Computed values

According to DFT (LDA), a neutral Cu interstitial in Cu$_2$Zr$_2$Si$_2$AsP (space group P4mm) (32-atom supercell) has a density of states within about 0.4 eV of the Fermi level of 0.244 states/eV per atom.